First-principles data

PBE predicts that the V_Zr^{×} defect in C3 Ta2 Zr1 [Pmmn, no. 59] (24-atom cell) has a mean outward shift of the defect site's first shell of neighbours of 0.056 Å and a largest shift of a host atom of 0.132 Å.
LDA+U predicts that Cu3 In1 O6 Sc2 [C2/m, no. 12] (remark: doubtful) has a hole mass (harmonic mean over directions) of 1.753 m_e.
PBE+D3(BJ) gives the (111) face of cubic Ag2O [Pn-3m, no. 224] (5.6 Å film) a surface energy of 0.8 J/m².
revPBE predicts that ordered Sn0.5Si0.5O2 [C2, no. 5] has a hole mass (harmonic mean over directions) of 1.938 m_e.
PBEsol gives ordered Sn0.5Si0.25Ge0.25 [P-4m2, no. 115] a volume of 28 Å³ per atom.
SevenNet-0+D3(BJ) (machine-learned potential) predicts that Cd4 Mg1 O6 Zn1 [C2, no. 5] has a volume of 15 Å³ per atom.
PET-OMAD-S (machine-learned potential) gives ordered Al1.5Ga0.5NP [P3m1, no. 156] a shear modulus (Hill average) of 43.85 GPa, a Young's modulus (Hill average) of 116.0 GPa, an elastic constant C11 of 155.4 GPa, an elastic constant C12 of 74.16 GPa, an elastic constant C13 of 72.86 GPa and an elastic constant C33 of 255.2 GPa.
r2SCAN predicts that a neutral Zn vacancy in Mg3ZnO4 [Cmmm] (32-atom cell) has a calculated widest gap near the Fermi level of 4.295 eV and a calculated gap between filled and empty levels of 0.000 eV.
r2SCAN gives the (110) face of antifluorite Li2Se [Fm-3m, no. 225] (17.0 Å film) an ionization potential of 5.5 eV.
PBEsol gives O5 Ta2 [Pmmn, no. 59] a lattice constant a of 3.838 Å, a lattice constant b of 12.99 Å, a lattice constant c of 3.869 Å, a density of 7.606 g/cm³, a mean distance to the nearest neighbour of 1.913 Å and a shortest distance between two atoms of 1.880 Å. Measurements on O5 Ta2 (phase not stated) find a density of 8.2 g/cm³ (given as specific gravity).
PET-MAD-S 1.6 (machine-learned potential) gives the (11-20) surface of NaCu4Sb2 [R-3m] (4.3 Å film) a surface energy of 0.8 J/m².
PBE gives the Ti_Nb defect in C3 Nb2 Ta1 [P-3m1, no. 164] (1 in 8) a density of states within about 0.4 eV of the Fermi level of 0.350 states/eV per atom.
PBE+rVV10L gives a (110)-cut slab of Al1 Pt1 (about 13 Å thick) a density of states within about 0.2 eV of the Fermi level of 0.357 states/eV per atom.
SevenNet-l3i5 (machine-learned potential) predicts that Nb2 O9 Sr3 Zr1 [P-3m1, no. 164] has a shear modulus (Hill average) of 64.62 GPa, a Young's modulus (Hill average) of 171.5 GPa, a highest zone-centre vibration of the computed cell of 728.8 cm⁻¹, a Poisson's ratio (Hill average) of 0.327, a longitudinal speed of sound in a polycrystal of 6.821 km/s and a transverse speed of sound in a polycrystal of 3.460 km/s.
HSE06 gives Al1 La2 O6 Sc1 [R-3, no. 148] a calculated widest gap near the Fermi level of 6.191 eV and a calculated gap between filled and empty levels of 6.191 eV.
PW91 predicts that a (110)-cut slab of Al1 Cu1 In1 (about 9 Å thick, with Mg for the outermost In) (remark: doubtful) has a density of states within about 0.2 eV of the Fermi level of 0.360 states/eV per atom.